- Mo₄Se₃Te₅ (No. 6): LDA N(E) within ~0.4 eV of EF 0.343 states/eV per atom, Hill shear modulus 22.56 GPa, aggregate Young's modulus Y (VRH) 58.80 GPa, Poisson's ratio νH in the Hill approximation 0.303
- AlAg₃ intermetallic (No. 221), neutral aluminum on the silver site (Al_Ag), 32-atom supercell: PBE+D3(BJ) N(E) within ~0.4 eV of EF 0.308 states/eV per atom